Calculated properties

r2SCAN+U predicts that MgNi2O4 (I4_1/amd, tetragonal) (at 600 K) has a median mean free path of heat carriers of 29 nm, a κ-weighted median phonon speed of 4.0 km s⁻¹ and a median heat-carrier lifetime of 6.6 ps.